Calculated properties

Task: estimate the DFT-r2SCAN result for Cu5F8 (copper fluoride) [C2/m].
Answer: net spin moment 0.23 μ_B/atom